RPBE predicts that In₅PS₄Cl₂ in Amm2 (remark: doubtful: it includes the strain energy of another functional's geometry) has a formation energy of -0.44 eV/atom. rVV10 predicts that PtCu₂Al₆ in P3̄m1 (remark: doubtful: it includes the strain energy of another functional's geometry) has a formation energy of -0.40 eV/atom. r²SCAN gives Na₂CaZrO₄ in P1̄ (remark: doubtful: it includes the strain energy of another functional's geometry) a formation energy of -2.94 eV/atom. DFT-LDA predicts that InGaAlP₃ in P3m1 (remark: doubtful: it includes the strain energy of another functional's geometry) has a formation energy of -0.38 eV/atom. GGA-PBE gives Al₂NP in P3m1 a formation energy of -0.76 eV/atom. vdW-DF-cx predicts that Al₂Ge₂O₅ in P3̄m1 (remark: doubtful: it includes the strain energy of another functional's geometry) has a formation energy of -1.93 eV/atom. r²SCAN gives W₃MoGeSi₇ in Cm a formation energy of -0.29 eV/atom. MACE-MPA-0+D3(BJ) (machine-learned potential) predicts that Sc₂SnSiO₇ in Cm has a formation energy of -2.99 eV/atom. GGA-PBE gives Mn₂FePtPd₄ in Pmm2 (remark: not the ground state; doubtful: it includes the strain energy of another functional's geometry) a formation energy of -0.19 eV/atom. PET-OMat-S (machine-learned potential) gives Mg2Cd2HgTe5 in P3m1 a formation energy of -0.57 eV/atom. GGA-PBE gives GaBi in R3̄m (remark: doubtful: it includes the strain energy of another functional's geometry) a formation energy of 0.17 eV/atom. GGA-PBEsol predicts that NaCuSc₂Te₄ in P4/mmm has a formation energy of -0.77 eV/atom. DFT-LDA predicts that VMoS₄ in C2/m has a formation energy of -0.95 eV/atom. GGA-PBE predicts that Sr₂HfNbO₆ in I4/m (remark: doubtful: it includes the strain energy of another functional's geometry) has a formation energy of -3.06 eV/atom. r²SCAN+D3(BJ) predicts that ordered In₀.₂₅Ga₀.₇₅S in P3m1 has a formation energy of -0.79 eV/atom. GGA-PBEsol predicts that SrPbZr2O6 in P4/mmm has a formation energy of -2.90 eV/atom. r²SCAN predicts that Eu₂HgAl in Fm3̄m has a formation energy of -0.43 eV/atom. r²SCAN gives TiNbAl₆ in C2/m a formation energy of -0.46 eV/atom. GGA-PBEsol gives GeTe in P6₃/mmc a formation energy of -0.07 eV/atom. Measurements on GeTe (R3m) find a formation enthalpy of -33.5 kJ/mol, or -0.174 eV/atom. PET-MAD-S 1.6 (machine-learned potential) gives Al₂B₄N₃P₃ in P3m1 (remark: doubtful: it includes the strain energy of another functional's geometry) a formation energy of 0.00 eV/atom. GGA-PBE predicts that SrSc₂HfO₆ in R32 has a formation energy of -3.23 eV/atom. GGA-PBE gives CdZnNI in R3m a formation energy of 0.24 eV/atom. GGA-PBEsol predicts that Lu₄Ti₃O₁₂ in R3̄ has a formation energy of -3.40 eV/atom. PBE+D3(BJ) gives AlTaO₄ in P6̄m2 a formation energy of -1.97 eV/atom. SevenNet-l3i5+D3(BJ) (machine-learned potential) predicts that Cs₂HfCl₃I₃ in R3m has a formation energy of -1.87 eV/atom. GGA-PBEsol gives InScO₃ in Cm a formation energy of -2.57 eV/atom. GGA-PBE gives Ag₂CdIn in Pmm2 a formation energy of -0.04 eV/atom. GGA-PBEsol predicts that D023 TiAl3 in I4/mmm has a formation energy of -0.42 eV/atom. Experiment gives TiAl3 (γ, I4/mmm) a formation enthalpy of -142.3 kJ/mol, or -0.3687 eV/atom. MACE-MPA-0 (machine-learned potential) gives Cd₃In₂SiO₈ in Cm a formation energy of -1.67 eV/atom. GGA-PBEsol gives ZrTaInC in P6̄m2 a formation energy of -0.65 eV/atom. PBEsol+D3(BJ) gives high quartz (SiO₂) a formation energy of -2.88 eV/atom. As measured, SiO2 (phase not stated) has a formation enthalpy of -3.147 eV/atom (298 K). GGA-PBEsol predicts that TaWN2 in Pmm2 (remark: doubtful: it includes the strain energy of another functional's geometry) has a formation energy of -0.83 eV/atom.